Calculated properties

We ran r2SCAN+U on Ba2ThPuO6 in C2/m and found that its quadrupole coupling size (Th) is 994 MHz and its highest NQR line (Th) is 294 MHz.
We ran r2SCAN+U shifted to the HSE06 gap on CaFeO$_{14}$P$_{4}$V in P1 and found that its refractive index at long wavelengths is 1.70, its electronic permittivity is 2.88, its refractive index at 589 nm is 1.73, its birefringence at long wavelengths is 0.045, its birefringence at 589 nm is 0.050 and its onset of direct absorption at 1 per μm is 2.65 eV.
We ran DFT (r2SCAN) on intermetallic Ca$_{2}$Pd$_{15}$Ag$_{2}$ in R-3m and found that its resistivity times mean free path along worst axis is 16.1 ×10⁻¹⁶ Ω m².
We ran DFT (r2SCAN) on intermetallic LaMg$_{8}$Zn$_{4}$ in I4/mmm and found that its elastic constant (C11) is 119 GPa, its elastic constant (C12) is 16.6 GPa, its elastic constant (C13) is 24.1 GPa, its elastic constant (C33) is 95.9 GPa, its elastic constant (C44) is 35.7 GPa and its elastic constant (C66) is 40.5 GPa.
When GeH3SBr3 in Pc is calculated with r2SCAN+rVV10, the distance to the next valence band is 1.39 eV.
When K$_{2}$O$_{14}$Te$_{2}$U$_{3}$ in P-1 is calculated with DFT (r2SCAN), the bulk modulus is 34 GPa.
We ran r2SCAN+rVV10 on Cl$_{5}$Cs$_{2}$FGe in I4mm and found that its volume is 28.2 Å³ per atom.
When intermetallic Ta$_{2}$NbRh$_{3}$ in P4/mmm is calculated with DFT (r2SCAN), the field gradient Vzz (Ta) is -0.34 ×10²¹ V/m², the field gradient's asymmetry (Ta) is 0.00, the quadrupole coupling size (Ta) is 25.8 MHz, the highest NQR line (Ta) is 5.53 MHz, the field gradient Vzz (Nb) is -1.53 ×10²¹ V/m² and the field gradient's asymmetry (Nb) is 0.00.
We ran DFT (r2SCAN) on intermetallic Rh$_{2}$ZrAl in Fm-3m and found that its wavelength (dip in reflectance) is 530 nm and its reflectance (dip in reflectance) is 31 %.
When TiV3Sb2(PO4)6 in P1 is calculated with r2SCAN+U, the electrons per atom (filled shells, Ti 3d) is 2.0, the band centre from the valence band top (filled shells, Ti 3d) is -3.44 eV, the electrons per atom (filled shells, V 3d) is 3.0, the band centre from the valence band top (filled shells, V 3d) is -3.31 eV, the electrons per atom (filled shells, Sb 5s) is 1.8 and the band centre from the valence band top (filled shells, Sb 5s) is -8.65 eV.
We ran DFT (r2SCAN) on thallium copper fluoride (Tl$_{2}$CuF$_{4}$) in I4/mmm and found that its electron density of states mass is 3.9 m_e, its effective density of conduction states at 300 K is 2e+20 per cm³, its distance to the next conduction band of its spin is 1.82 eV, its hole mass is 1.8 m_e, its hole density of states mass is 3.8 m_e and its effective density of valence states at 300 K is 1.8e+20 per cm³.
When Er3Pd8Sb4 in Fm-3m is calculated with DFT (r2SCAN), the absorption of a small sphere in water (400 to 700 nm) is 18 μm²/μm³ and the absorption of a small sphere in water (700 to 1350 nm) is 7.1 μm²/μm³.